Computed values

r2SCAN+rVV10 run on a-SiO2 slab with 4.1 surface OH per nm², tricarbonyl(1,3-cyclohexadiene)ruthenium adsorbed on a full inhibitor layer of (dimethylamino)trimethylsilane (bound by SiMe3(NMe2) + H* → SiC3H9* + C2H7N; 2.8 per nm²), 1.45 nm² of surface per supercell (remark: one patch of a glass that a learned potential made; the slab has a lower form) finished: minimum interatomic distance between O of the adsorbed molecule and Si of the substrate surface = 3.41 Å, vertical position of the precursor's Ru atom relative to the topmost non-hydrogen atom of the unperturbed layer, positive above = 1.2 Å, total Bader charge of the adsorbed molecule = -0.02 e